DFT results

La<sub>2</sub>Au<sub>4</sub>Zn<sub>2</sub>AlGa (space group C222)
functional: MACE-MPA-0 (machine-learned potential)
isotropic aggregate V<sub>S</sub>: 1.192 km s⁻¹
Debye temperature from elastic constants: 145.0 K

TaCrGaC (space group P-6m2), neutral H<sub>i</sub> defect, 32-atom cell, μ<sub>i</sub> = μ<sub>i</sub>(pure element)
functional: HSE06
remark: doubtful: it includes the strain energy of another functional's geometry
ΔE<sub>f</sub>: 0.5 eV